Computed values

formula  symmetry  case  functional  remark  result
GaSb  F-43m, no. 216  Ga-site Mg in the core of the 90° Ga-core Shockley partial, Burgers vector 1/6⟨112⟩, line along ⟨110⟩, glide plane (111), core structure: glide set, with the double-period reconstruction, one defect per 17.3 Å of line  HSE06 on r2SCAN geometries  the same calculation in r2SCAN missed its lab check in Si; includes the potential of a charged line, which depends on the cell; an electronic state is unsure  binding energy to the dislocation in charge state -1 (positive = attractive) 0.20 eV
Si  Fd-3m, no. 227  substitutional O on the Si site at a perfect 60° dislocation, Burgers vector 1/2⟨110⟩, line along ⟨110⟩, glide plane (111), core structure: glide set, with a 5/7 ring and its core atoms paired along the line, one defect per 15.4 Å of line  r²SCAN  this method missed its lab check; the clean dislocation would itself be charged  binding energy to the dislocation in charge state 0 (positive = attractive) 2.96 eV